Simulation summary

DFT-PBEsol run on chlorine-terminated Si(001) 2×1 surface, band of the Si-Cl stretch of Cl bonded to Si (one mode per cell) at the reacting site before the step SiCl2(g) + Cl* → SiCl3* (at a surface Si atom), 2.4 nm² per periodic cell finished: band position (harmonic approximation) = 540 1/cm
DFT (r2SCAN) run on low quartz (silicon(IV) oxide), defect pair of the sodium interstitial and a carbon dopant on a silicon site, charge 0, C1 symmetry, local vibrational mode: the 2nd highest of 2, in a phonon gap (remark: its lab check passed, but had no case like this; may lie within the host's longitudinal optical band) finished: harmonic wavenumber ν̃ = 893 1/cm, harmonic LVM frequency (defect carbon as ¹³C instead of ¹²C) = 886 1/cm, harmonic LVM frequency with one ¹⁶O located 1.39 Å from the defect C replaced by ¹⁸O = 885 1/cm
PBEsol at r2SCAN's lattice run on β-trisilicon tetranitride (#176), defect pair of a germanium dopant on a silicon site and a carbon dopant on a silicon site, charge -1, C1 symmetry, local vibrational mode: the only one found about its light atoms, mostly of atoms other than the defect's C, in a phonon gap (remark: its lab check passed, but had no case like this; the defect has a further local mode, which wasn't calculated) finished: harmonic wavenumber ν̃ = 798 1/cm
RPBE at r2SCAN's lattice run on monoclinic hafnium(IV) oxide (#14), defect pair of a native oxygen interstitial and a silicon dopant on a hafnium site, charge 0, at a 4-fold site of O, C1 symmetry, local vibrational mode: the highest of 2, mainly a stretch of O-O (remark: its lab check passed, but had no case like this) finished: harmonic wavenumber ν̃ = 936 1/cm